Simulation summary

Within HSE06, a complex of magnesium at the gallium position and fluorine at the oxygen position in monoclinic gallium sesquioxide (charge +1, spin 1/2, on the O site with 3 Ga at a mean 1.91 Å and the Ga site with 6 O at a mean 2.00 Å, about C1 symmetry, nucleus: O with 2 Ga at 1.82 Å and 1 Mg at 1.96 Å, 2.84 Å from the atom with the most spin) is found to have a ¹⁷O isotropic hyperfine coupling constant of -5.96 MHz, an anisotropic ¹⁷O hyperfine coupling constant b (A∥ = a + 2b) of -5.64 MHz, an e²qQ/h for ¹⁷O of 5.55 MHz, a η_Q of 0.54, a site spin magnetisation (Voronoi-cell integration) of 0.030 electrons and a l = 0 projected spin population in the atom's PAW sphere of 0.001 electrons. Within HSE06, C on N's site next to O on N's site in wurtzite AlN (space group P63mc) (charge -1, spin 1/2, about Cs symmetry, nucleus: Al with 4 N at 1.89 to 1.93 Å, 2.94 Å from the atom with the most spin) (remark: this charge is never the stable one; the isotropic part lacks core polarization) is found to have a ²⁷Al isotropic hyperfine coupling constant of -9.86 MHz and a b(²⁷Al) = (A_∥ − A_iso)/2 of 3.16 MHz. Tellurium at the oxygen position in monoclinic zirconium(IV) oxide (space group P21/c, no. 14) (charge -1, spin 1/2, on the O site with 3 Zr at a mean 2.09 Å, about C1 symmetry, nucleus: Te with 4 Zr at 2.60 to 2.93 Å and 5 O at 2.71 to 2.99 Å, part of the defect, 2.6 Å from the atom with the most spin) was studied in r²SCAN on HSE06 geometries, where its site spin magnetisation (Voronoi-cell integration) equals 0.008 electrons. Within PBEsol ΔSCF on r²SCAN geometries, a complex of lanthanum at the aluminum position and germanium at the aluminum position in alpha-aluminum(III) oxide (space group R-3c, no. 167) (charge +1, atom: O with 2 Al at 1.85 to 1.90 Å, 1 Ge at 1.93 Å and 1 La at 2.53 Å, 1.9 Å from the defect) (remark: such values missed their lab check) is found to have an O 1s core-level shift relative to the perfect crystal of 0.21 eV.